Relaxed structures from a DFT study of an N vacancy near the interface of HfO2 on GaN(0001)

They can include metastable forms and reference structures, such as a clean host or a free molecule. Learned potentials proposed many of the starting structures, and made any amorphous part.

A periodic cell (Ga75H4Hf36N74O73, charge +1), relaxed in r2SCAN:
262
Lattice="11.4785 0 0 -0.4415 11.47 0 0.3635 -0.1144 23.3649" pbc="T T T"
N 6.72 0.416 0.082
N 8.951 2.602 0.083
N 5.778 3.376 0.083
N 2.568 3.974 0.113
N 4.894 6.38 0.123
N 1.838 7.026 0.136
N 10.251 7.872 0.093
N 0.999 10.255 0.112
N 0.568 1.587 0.187
N 10.978 4.724 0.154
N 7 8.635 0.206
N 4.166 9.346 0.223
N 8.009 5.638 0.27
N 9.33 10.925 0.325
N 3.67 0.978 0.369
Ga 4.373 4.567 0.712
Ga 0.555 8.435 0.66
Ga 8.816 9.077 0.711
Ga 8.484 0.845 0.778
Ga 10.733 2.909 0.813
Ga 7.547 3.787 0.775
Ga 1.259 5.257 0.768
Ga 9.834 6.109 0.817
Ga 5.843 10.077 0.838
Ga 2.801 10.597 0.76
Ga 5.396 1.625 0.867
Ga 2.245 2.2 0.89
Ga 6.63 6.86 0.939
Ga 3.563 7.608 0.862
Ga -0.338 11.385 0.983
N 4.444 4.574 2.72
N 0.507 8.396 2.707
N 8.884 9.133 2.722
N 8.471 0.76 2.751
N 5.382 1.539 2.803
N 2.269 2.26 2.832
N 10.68 3.003 2.791
N 7.577 3.814 2.753
N 1.355 5.312 2.766
N 9.775 6.101 2.778
N 6.661 6.856 2.849
N 3.573 7.62 2.825
N 5.826 9.972 2.8
N 2.731 10.668 2.76
N -0.372 11.41 2.885
Ga 1.79 7.102 3.256
Ga 6.715 0.272 3.426
Ga 3.613 0.982 3.402
Ga 8.903 2.533 3.406
Ga 5.8 3.333 3.39
Ga 2.704 4.054 3.398
Ga 11.073 4.798 3.406
Ga 8.016 5.586 3.424
Ga 4.891 6.326 3.422
Ga 10.215 7.891 3.377
Ga 7.133 8.665 3.407
Ga 4.059 9.427 3.399
Ga 0.988 10.145 3.421
Ga 9.309 10.91 3.408
Ga 0.505 1.746 3.459
N 5.804 3.312 5.348
N 6.703 0.234 5.371
N 3.601 0.996 5.357
N 0.503 1.752 5.402
N 8.908 2.53 5.373
N 2.7 4.094 5.361
N 11.106 4.833 5.373
N 8.008 5.594 5.379
N 4.888 6.359 5.373
N 10.244 7.875 5.352
N 7.142 8.644 5.368
N 4.036 9.392 5.362
N 0.968 10.128 5.379
N 9.33 10.921 5.365
Ga 8.467 0.737 6.016
Ga 5.376 1.512 5.972
Ga 2.273 2.274 5.987
Ga 10.668 3.038 6.037
Ga 7.577 3.802 5.998
Ga 4.479 4.569 5.997
Ga 1.379 5.356 6.017
Ga 9.774 6.102 6.016
Ga 6.679 6.874 6.013
Ga 3.587 7.631 6.022
Ga 0.514 8.359 6.026
Ga 8.902 9.15 6.028
Ga 5.819 9.917 6.005
Ga 2.727 10.682 6.002
Ga 11.095 11.426 6.002
N 5.386 1.494 7.91
N 2.28 2.274 7.927
N 7.587 3.798 7.947
N 4.49 4.572 7.934
N 2.719 10.679 7.944
N 11.54 -0.021 7.95
N 8.471 0.721 7.967
N 10.675 3.048 8.005
N 1.383 5.345 7.971
N 9.775 6.101 7.975
N 6.673 6.875 7.969
N 3.57 7.625 7.963
N 0.496 8.373 7.972
N 8.897 9.153 7.982
N 5.804 9.909 7.95
Ga 3.622 1.006 8.543
Ga 5.81 3.272 8.539
Ga 6.694 0.217 8.59
Ga 0.534 1.749 8.602
Ga 8.894 2.503 8.588
Ga 2.733 4.048 8.553
Ga 11.09 4.846 8.646
Ga 7.999 5.592 8.59
Ga 4.909 6.349 8.605
Ga 1.819 7.12 8.638
Ga 7.128 8.662 8.643
Ga 4.046 9.418 8.603
Ga 0.945 10.185 8.57
Ga 9.355 10.927 8.648
Ga 10.192 7.877 8.653
N 6.699 0.202 10.533
N 3.643 1.009 10.463
N 5.812 3.256 10.461
N 2.762 4.039 10.485
N 7.977 5.587 10.535
N 0.934 10.194 10.5
N 0.565 1.763 10.571
N 8.893 2.482 10.555
N 4.877 6.357 10.565
N 1.797 7.116 10.604
N 10.186 7.879 10.607
N 7.117 8.679 10.593
N 4.029 9.415 10.551
N 9.377 10.933 10.609
N 11.105 4.857 10.651
Ga 2.369 2.266 11.136
Ga 10.672 3.026 11.081
Ga 7.547 3.782 11.056
Ga 4.526 4.528 11.13
Ga 0.464 8.45 11.135
Ga 2.707 10.719 11.088
Ga 8.44 0.668 11.177
Ga 5.396 1.493 11.166
Ga 1.467 5.275 11.153
Ga 6.669 6.895 11.153
Ga 3.566 7.657 11.205
Ga 11.578 -0.022 11.264
Ga 9.698 6.118 11.306
Ga 5.77 9.942 11.278
Ga 8.877 9.159 11.356
O 10.596 2.805 12.93
O 7.51 3.67 12.92
H 8.86 9.244 12.905
O 2.498 11.032 12.865
O 5.37 1.283 12.967
O 2.504 2.393 13.024
O 4.811 4.224 12.95
O 2.069 5.268 12.954
O 6.408 6.896 12.99
O 0.622 8.631 13.002
O 0.329 0.086 13.131
O 8.305 0.609 13.097
O 9.24 6.235 13.075
O 3.387 7.871 13.083
O 5.63 9.928 13.132
Hf 8.812 2.469 13.908
Hf 1.533 7.048 13.898
Hf 0.696 1.938 13.993
Hf 6.457 5.101 14.094
Hf 3.92 0.829 14.169
Hf 5.137 8.037 14.19
Hf 1.229 10.202 14.342
Hf 3.36 4.35 14.351
O 4.71 6.033 14.62
Hf 6.878 11.086 14.634
O 11.438 5.984 14.681
Hf 9.43 6.192 15.015
O 6.816 9.008 14.972
O 8.936 4.111 15.056
O 1.881 0.812 15.159
O 1.486 3.417 15.205
O 3.085 10.448 15.165
O 10.459 1.848 15.37
O 2.42 5.921 15.433
O 5.564 0.392 15.549
O 7.749 1.706 15.519
O 3.982 2.538 15.455
O 1.45 8.284 15.483
O 7.432 6.333 15.578
O 6.032 4.099 15.781
O 11.327 10.17 15.803
O 8.546 10.728 15.869
O 4.294 8.377 16.119
O 9.698 7.946 16.229
Hf 0.697 4.954 16.33
Hf 10.706 0.182 16.677
Hf 6.01 2.225 16.702
Hf 7.834 8.842 16.651
Hf 9.364 3.143 16.907
O 9.98 5.265 16.854
Hf 4.192 10.389 16.855
Hf 2.523 2.213 17.038
Hf 2.984 7.13 17.012
O 6.239 10.172 17.126
Hf -0.001 8.597 17.178
O 4.654 5.864 17.315
O 2.429 4.35 17.366
Hf 6.683 5.464 17.42
O 0.722 6.6 17.52
O 0.842 1.213 17.55
O 7.537 3.45 17.59
O 11.381 3.619 17.624
O 3.549 0.514 17.706
O 6.9 7.508 17.909
O 2.066 8.909 17.864
O 9.799 1.439 18.045
O 4.426 2.827 18.102
O 10.649 10.209 18.2
O 6.12 0.925 18.354
O 8.211 9.58 18.659
Hf 3.831 4.726 18.797
O 8.419 5.794 18.814
O 4.433 9.842 18.849
Hf 10.395 5.616 18.857
O 3.072 6.723 19.086
O 10.412 7.65 19.125
Hf 11.526 2.263 19.194
O 5.871 4.847 19.248
Hf 6.39 10.574 19.152
O 2.135 2.724 19.33
Hf 4.322 1.141 19.621
O 10.059 3.717 19.64
Hf 7.932 7.591 19.703
Hf 2.858 8.944 19.715
Hf 9.649 10.485 19.952
O 11.402 0.574 20.322
O 2.347 10.739 20.346
O 8.362 0.173 20.428
O 6.452 8.926 20.43
O 5.71 0.054 20.742
O 5.538 2.506 20.697
O 1.344 5.13 20.729
O 1.348 7.91 20.841
O 3.896 4.707 20.954
O 9.038 8.757 21.008
O 10.055 5.899 21.076
O 4.003 7.94 21.134
Hf 6.156 4.406 21.153
O 6.895 6.464 21.174
O 11.171 9.869 21.246
O 2.955 1.491 21.345
O 11.673 2.861 21.295
O 7.928 3.414 21.271
Hf 10.836 7.834 21.285
Hf 2.139 3.349 21.419
Hf 2.635 6.444 21.394
Hf 7.087 1.332 21.491
Hf 1.44 -0.045 21.612
Hf 9.981 3.925 21.665
Hf 5.796 8.027 22.04
H 8.27 5.76 22.643
H 3.984 0.968 22.715
H 9.799 10.813 22.678

A periodic cell (Ga75H4Hf36N74O73, charge +2, net moment 1 μB), relaxed in r2SCAN:
262
Lattice="11.4785 0 0 -0.4415 11.47 0 0.3635 -0.1144 23.3649" pbc="T T T"
N 6.72 0.416 0.079
N 8.947 2.601 0.082
N 5.777 3.376 0.086
N 2.572 3.969 0.107
N 4.901 6.375 0.119
N 10.247 7.871 0.083
N 1 10.263 0.106
N 0.565 1.588 0.188
N 10.97 4.721 0.152
N 1.84 7.028 0.153
N 6.999 8.635 0.203
N 4.17 9.354 0.219
N 8.009 5.637 0.267
N 9.331 10.925 0.32
N 3.671 0.979 0.366
Ga 0.545 8.449 0.615
Ga 4.373 4.566 0.703
Ga 1.252 5.238 0.733
Ga 8.815 9.078 0.695
Ga 2.803 10.6 0.749
Ga 8.483 0.844 0.77
Ga 10.728 2.905 0.804
Ga 7.546 3.786 0.769
Ga 9.832 6.111 0.806
Ga 3.585 7.616 0.83
Ga 5.846 10.08 0.827
Ga 5.397 1.626 0.86
Ga 2.245 2.198 0.88
Ga 6.633 6.86 0.931
Ga -0.341 11.388 0.977
N 8.471 0.759 2.746
N 4.443 4.573 2.719
N 0.493 8.408 2.69
N 8.882 9.135 2.716
N 5.382 1.539 2.8
N 2.269 2.256 2.829
N 10.677 3.001 2.787
N 7.576 3.815 2.751
N 1.35 5.295 2.752
N 9.776 6.102 2.774
N 6.662 6.855 2.845
N 3.582 7.622 2.816
N 5.827 9.973 2.796
N 2.73 10.667 2.757
N -0.373 11.41 2.882
Ga 1.788 7.098 3.047
Ga 6.716 0.274 3.416
Ga 3.615 0.982 3.393
Ga 0.504 1.746 3.449
Ga 8.899 2.531 3.396
Ga 5.801 3.331 3.384
Ga 2.707 4.048 3.384
Ga 11.066 4.795 3.388
Ga 8.016 5.584 3.416
Ga 4.895 6.322 3.409
Ga 10.208 7.891 3.36
Ga 7.131 8.665 3.396
Ga 4.062 9.431 3.381
Ga 0.987 10.149 3.406
Ga 9.307 10.911 3.4
N 5.804 3.313 5.345
N 10.226 7.873 5.345
N 6.706 0.242 5.364
N 3.607 0.987 5.352
N 0.503 1.761 5.396
N 8.9 2.527 5.367
N 2.711 4.076 5.354
N 11.092 4.825 5.365
N 8.018 5.589 5.375
N 4.907 6.348 5.366
N 7.134 8.643 5.363
N 4.045 9.407 5.352
N 0.968 10.146 5.371
N 9.329 10.922 5.363
Ga 11.524 -0.019 6.003
Ga 8.465 0.739 6.017
Ga 5.379 1.514 5.972
Ga 2.281 2.246 5.988
Ga 10.647 3.02 6.039
Ga 7.575 3.799 5.998
Ga 4.486 4.563 6.004
Ga 9.773 6.099 6.025
Ga 6.707 6.867 6.015
Ga 8.877 9.161 6.031
Ga 5.835 9.937 6.006
Ga 2.73 10.684 6.009
Ga 1.339 5.176 6.076
Ga 3.756 7.678 6.074
Ga 0.385 8.484 6.084
N 11.54 -0.019 7.949
N 5.387 1.492 7.908
N 2.281 2.272 7.925
N 7.588 3.796 7.945
N 4.491 4.571 7.936
N 5.805 9.909 7.948
N 2.72 10.677 7.945
N 8.472 0.72 7.965
N 10.674 3.048 8.002
N 1.382 5.332 7.983
N 9.777 6.101 7.978
N 6.675 6.874 7.968
N 3.581 7.626 7.971
N 0.489 8.381 7.985
N 8.896 9.152 7.981
Ga 3.626 1.006 8.55
Ga 5.814 3.268 8.544
Ga 6.696 0.219 8.597
Ga 0.534 1.751 8.61
Ga 8.892 2.5 8.595
Ga 2.747 4.034 8.574
Ga 7.998 5.588 8.597
Ga 4.921 6.337 8.625
Ga 1.82 7.119 8.629
Ga 4.051 9.431 8.622
Ga 0.949 10.202 8.59
Ga 11.076 4.841 8.669
Ga 10.177 7.873 8.675
Ga 7.126 8.662 8.652
Ga 9.354 10.929 8.656
N 6.699 0.2 10.534
N 3.643 1.008 10.464
N 5.813 3.255 10.462
N 2.764 4.035 10.494
N 7.978 5.585 10.536
N 0.935 10.195 10.508
N 0.565 1.762 10.572
N 8.894 2.48 10.555
N 4.879 6.354 10.571
N 1.799 7.115 10.587
N 10.186 7.877 10.616
N 7.117 8.678 10.596
N 4.03 9.414 10.557
N 9.378 10.931 10.612
N 11.105 4.855 10.659
Ga 2.369 2.261 11.147
Ga 10.671 3.022 11.091
Ga 7.548 3.779 11.062
Ga 4.529 4.524 11.144
Ga 0.467 8.448 11.139
Ga 2.709 10.719 11.098
Ga 8.44 0.667 11.186
Ga 5.398 1.493 11.172
Ga 1.47 5.275 11.161
Ga 6.673 6.894 11.163
Ga 3.566 7.655 11.211
Ga 11.576 -0.021 11.274
Ga 9.697 6.115 11.316
Ga 5.772 9.943 11.288
Ga 8.877 9.16 11.366
O 10.594 2.804 12.935
O 7.51 3.666 12.92
H 8.86 9.242 12.913
O 2.494 11.036 12.868
O 5.369 1.282 12.968
O 2.502 2.392 13.028
O 4.814 4.22 12.957
O 2.074 5.273 12.954
O 6.408 6.893 12.993
O 0.625 8.628 13.001
O 0.326 0.087 13.135
O 8.303 0.608 13.099
O 9.233 6.232 13.077
O 3.386 7.869 13.081
O 5.625 9.928 13.135
Hf 8.81 2.467 13.915
Hf 1.533 7.048 13.906
Hf 0.695 1.939 14.001
Hf 6.465 5.098 14.1
Hf 3.921 0.829 14.173
Hf 5.136 8.034 14.195
Hf 1.228 10.202 14.346
Hf 3.366 4.351 14.36
O 4.714 6.03 14.622
Hf 6.877 11.085 14.641
O 11.438 5.981 14.678
Hf 9.43 6.192 15.018
O 6.817 9.005 14.967
O 8.92 4.113 15.057
O 1.883 0.813 15.163
O 1.487 3.419 15.205
O 3.084 10.445 15.163
O 10.457 1.853 15.374
O 2.421 5.925 15.435
O 7.748 1.703 15.524
O 3.982 2.539 15.456
O 1.446 8.287 15.487
O 5.561 0.393 15.551
O 7.433 6.339 15.581
O 6.028 4.101 15.786
O 11.325 10.172 15.802
O 8.547 10.725 15.868
O 4.29 8.374 16.119
O 9.7 7.944 16.229
Hf 0.698 4.954 16.329
Hf 7.835 8.835 16.645
Hf 10.702 0.181 16.678
Hf 6.01 2.224 16.705
O 9.983 5.263 16.847
Hf 9.361 3.143 16.909
Hf 4.191 10.385 16.852
Hf 2.524 2.209 17.037
Hf 2.983 7.127 17.02
O 6.241 10.173 17.117
Hf 0.001 8.598 17.174
O 4.653 5.868 17.321
O 2.433 4.348 17.361
Hf 6.683 5.464 17.419
O 0.839 1.217 17.55
O 0.723 6.599 17.521
O 7.535 3.447 17.592
O 11.379 3.628 17.633
O 3.547 0.509 17.706
O 6.899 7.508 17.909
O 2.069 8.905 17.869
O 9.797 1.438 18.046
O 4.423 2.819 18.105
O 10.654 10.208 18.2
O 6.121 0.924 18.355
O 8.217 9.577 18.65
Hf 3.835 4.717 18.791
O 8.422 5.79 18.804
O 4.438 9.842 18.848
Hf 10.398 5.606 18.851
O 3.068 6.717 19.102
O 10.409 7.644 19.124
Hf 6.397 10.574 19.14
Hf 11.519 2.262 19.19
O 5.873 4.839 19.245
O 2.127 2.736 19.331
Hf 4.324 1.125 19.621
O 10.049 3.711 19.636
Hf 7.943 7.588 19.692
Hf 2.863 8.951 19.717
Hf 9.65 10.484 19.948
O 11.401 0.573 20.32
O 2.351 10.749 20.337
O 8.365 0.17 20.421
O 6.461 8.927 20.418
O 5.714 0.045 20.741
O 5.535 2.499 20.7
O 1.326 5.14 20.744
O 3.889 4.704 20.948
O 1.353 7.92 20.85
O 9.038 8.758 21.005
Hf 6.156 4.398 21.146
O 10.047 5.896 21.073
O 4.007 7.948 21.14
O 6.898 6.463 21.166
O 11.173 9.867 21.244
O 2.953 1.49 21.345
O 11.669 2.861 21.293
O 7.926 3.409 21.271
Hf 10.836 7.83 21.265
Hf 2.136 3.348 21.4
Hf 2.638 6.443 21.375
Hf 7.089 1.325 21.483
Hf 1.438 -0.041 21.601
Hf 9.974 3.924 21.656
Hf 5.811 8.026 22.017
H 8.271 5.757 22.639
H 3.984 0.971 22.711
H 9.803 10.816 22.673

A periodic cell (Ga75H4Hf36N74O73, charge +3), relaxed in r2SCAN:
262
Lattice="11.4785 0 0 -0.4415 11.47 0 0.3635 -0.1144 23.3649" pbc="T T T"
N 6.721 0.418 0.077
N 8.943 2.601 0.083
N 5.775 3.382 0.089
N 2.576 3.967 0.104
N 4.906 6.375 0.118
N 10.242 7.872 0.074
N 1.001 10.276 0.101
N 0.564 1.596 0.189
N 10.959 4.72 0.152
N 1.843 7.033 0.211
N 6.999 8.636 0.203
N 4.175 9.367 0.214
N 8.01 5.638 0.264
N 9.332 10.927 0.314
N 3.671 0.983 0.361
Ga 0.53 8.472 0.583
Ga 4.373 4.568 0.699
Ga 1.242 5.212 0.712
Ga 8.814 9.081 0.681
Ga 2.804 10.607 0.738
Ga 8.483 0.846 0.763
Ga 10.721 2.904 0.797
Ga 7.544 3.788 0.764
Ga 9.829 6.114 0.798
Ga 3.617 7.633 0.815
Ga 5.85 10.086 0.818
Ga 5.398 1.63 0.852
Ga 2.245 2.198 0.874
Ga 6.636 6.86 0.926
Ga -0.343 11.396 0.97
N 8.47 0.76 2.742
N 7.575 3.817 2.75
N 4.441 4.575 2.722
N 1.345 5.281 2.746
N 0.482 8.42 2.679
N 8.88 9.138 2.711
N 5.381 1.541 2.796
N 2.27 2.255 2.828
N 10.674 3.002 2.786
N 9.776 6.105 2.773
N 6.663 6.855 2.845
Ga 1.785 7.095 2.838
N 3.587 7.624 2.817
N 5.827 9.976 2.792
N 2.729 10.667 2.754
N -0.375 11.413 2.88
Ga 10.206 7.895 3.344
Ga 6.716 0.278 3.405
Ga 3.617 0.981 3.384
Ga 0.503 1.749 3.437
Ga 8.895 2.532 3.385
Ga 5.8 3.332 3.378
Ga 2.707 4.046 3.371
Ga 11.063 4.795 3.373
Ga 8.018 5.584 3.409
Ga 4.895 6.322 3.397
Ga 7.129 8.667 3.382
Ga 4.062 9.433 3.366
Ga 0.986 10.152 3.39
Ga 9.305 10.913 3.39
N 3.615 0.975 5.347
N 5.802 3.315 5.343
N 2.721 4.063 5.35
N 10.21 7.873 5.34
N 4.052 9.42 5.345
N 6.709 0.252 5.357
N 0.504 1.776 5.391
N 8.89 2.524 5.36
N 11.083 4.822 5.359
N 8.032 5.583 5.372
N 4.923 6.338 5.362
N 7.121 8.643 5.358
N 0.968 10.162 5.365
N 9.328 10.923 5.361
Ga 11.513 0.013 6.002
Ga 8.463 0.741 6.018
Ga 5.381 1.517 5.972
Ga 2.295 2.214 5.987
Ga 10.619 3.004 6.038
Ga 7.571 3.797 5.999
Ga 4.492 4.559 6.014
Ga 9.775 6.098 6.037
Ga 6.74 6.856 6.015
Ga 8.844 9.172 6.031
Ga 5.85 9.964 6.004
Ga 2.733 10.682 6.018
Ga 1.29 4.961 6.143
Ga 3.957 7.734 6.132
Ga 0.227 8.638 6.148
N 11.54 -0.018 7.947
N 5.388 1.491 7.907
N 2.282 2.271 7.923
N 7.589 3.796 7.944
N 4.493 4.569 7.941
N 5.804 9.909 7.946
N 2.72 10.677 7.948
N 8.472 0.719 7.964
N 10.674 3.05 8
N 1.382 5.323 7.985
N 9.778 6.101 7.984
N 6.675 6.873 7.966
N 3.588 7.626 7.969
N 0.484 8.386 7.987
N 8.895 9.152 7.98
Ga 6.698 0.221 8.604
Ga 3.631 1.007 8.558
Ga 0.534 1.753 8.618
Ga 8.889 2.498 8.601
Ga 5.819 3.264 8.552
Ga 2.762 4.023 8.596
Ga 7.996 5.583 8.605
Ga 4.929 6.325 8.645
Ga 1.821 7.118 8.618
Ga 4.053 9.444 8.642
Ga 0.954 10.217 8.61
Ga 11.064 4.838 8.693
Ga 10.162 7.868 8.697
Ga 7.124 8.662 8.661
Ga 9.352 10.931 8.664
N 6.7 0.199 10.537
N 3.643 1.006 10.467
N 5.813 3.253 10.464
N 2.766 4.031 10.503
N 7.978 5.583 10.538
N 0.935 10.195 10.515
N 0.564 1.76 10.573
N 8.895 2.478 10.555
N 4.88 6.351 10.579
N 1.8 7.113 10.568
N 10.185 7.875 10.625
N 7.117 8.676 10.6
N 4.03 9.412 10.564
N 9.377 10.93 10.615
N 11.106 4.853 10.667
Ga 10.67 3.018 11.101
Ga 7.548 3.776 11.069
Ga 0.469 8.445 11.144
Ga 2.711 10.719 11.11
Ga 8.439 0.666 11.195
Ga 5.398 1.492 11.179
Ga 2.368 2.256 11.159
Ga 4.532 4.52 11.16
Ga 1.474 5.274 11.169
Ga 6.676 6.892 11.175
Ga 3.566 7.652 11.217
Ga 11.573 -0.021 11.285
Ga 9.694 6.112 11.327
Ga 5.774 9.943 11.299
Ga 8.876 9.161 11.377
O 10.592 2.802 12.94
O 7.509 3.66 12.919
H 8.86 9.242 12.922
O 2.49 11.038 12.873
O 5.367 1.28 12.972
O 2.498 2.388 13.031
O 4.818 4.216 12.966
O 2.081 5.278 12.954
O 6.405 6.887 12.998
O 0.627 8.624 12.998
O 0.323 0.087 13.139
O 8.299 0.607 13.102
O 9.222 6.231 13.08
O 3.384 7.865 13.08
O 5.619 9.927 13.139
Hf 8.808 2.463 13.924
Hf 1.531 7.046 13.914
Hf 0.694 1.939 14.01
Hf 6.476 5.094 14.109
Hf 3.921 0.826 14.18
Hf 5.131 8.028 14.203
Hf 3.375 4.353 14.374
Hf 1.225 10.2 14.351
O 4.718 6.027 14.63
Hf 6.873 11.08 14.65
O 11.435 5.976 14.673
Hf 9.429 6.193 15.023
O 6.813 8.999 14.963
O 8.893 4.117 15.058
O 1.883 0.811 15.168
O 1.489 3.419 15.203
O 3.082 10.44 15.164
O 10.452 1.857 15.377
O 2.421 5.928 15.438
O 7.746 1.7 15.531
O 3.982 2.536 15.46
O 1.438 8.289 15.49
O 5.557 0.39 15.555
O 7.431 6.347 15.588
O 6.02 4.101 15.792
O 11.321 10.174 15.802
O 8.545 10.718 15.868
O 4.282 8.367 16.124
O 9.702 7.941 16.231
Hf 0.698 4.95 16.326
Hf 7.831 8.822 16.641
Hf 10.694 0.177 16.679
Hf 6.007 2.221 16.709
O 9.984 5.258 16.838
Hf 9.353 3.142 16.911
Hf 4.187 10.378 16.853
Hf 2.522 2.202 17.038
Hf 2.978 7.118 17.033
O 6.24 10.168 17.11
Hf 0.003 8.598 17.174
O 4.646 5.87 17.333
O 2.438 4.345 17.352
Hf 6.679 5.464 17.421
O 0.724 6.593 17.521
O 0.834 1.219 17.551
O 7.529 3.445 17.595
O 11.376 3.633 17.637
O 3.543 0.501 17.71
O 6.891 7.507 17.914
O 2.07 8.896 17.878
O 9.791 1.438 18.046
O 4.416 2.807 18.113
O 10.658 10.208 18.199
O 6.123 0.918 18.357
O 8.223 9.569 18.643
Hf 3.833 4.703 18.792
Hf 10.399 5.6 18.841
O 8.424 5.79 18.79
O 4.44 9.838 18.85
O 3.056 6.703 19.125
O 10.419 7.64 19.122
Hf 6.404 10.568 19.131
Hf 11.509 2.261 19.187
O 5.871 4.829 19.245
O 2.109 2.765 19.335
Hf 4.331 1.104 19.622
O 10.039 3.711 19.63
Hf 7.951 7.583 19.685
Hf 2.869 8.944 19.724
Hf 9.653 10.478 19.945
O 11.402 0.569 20.318
O 2.359 10.746 20.334
O 8.37 0.164 20.414
O 6.47 8.925 20.41
O 5.722 0.031 20.741
O 5.537 2.487 20.704
O 1.309 5.154 20.794
O 3.884 4.695 20.947
O 1.368 7.924 20.885
O 9.042 8.753 21.003
Hf 6.155 4.386 21.141
O 10.034 5.895 21.066
O 4.016 7.945 21.149
O 6.902 6.458 21.162
O 11.178 9.86 21.238
O 2.95 1.487 21.337
O 11.658 2.857 21.292
O 7.925 3.402 21.27
Hf 10.84 7.821 21.251
Hf 2.126 3.343 21.389
Hf 2.651 6.435 21.385
Hf 7.094 1.315 21.473
Hf 1.439 -0.044 21.587
Hf 9.967 3.925 21.647
Hf 5.828 8.024 22.001
H 8.27 5.758 22.636
H 3.981 0.976 22.706
H 9.805 10.821 22.667
